First-principles data

AlFe5Si4 in P4/mmm | HSE | calculated band gap 0.00 eV
Ba7Al13 in P-3m1, Hg substituting for Al (11-fold site), 1 in 26 | GGA-PBEsol | density of states within about 0.4 eV of the Fermi level 0.495 states/eV per atom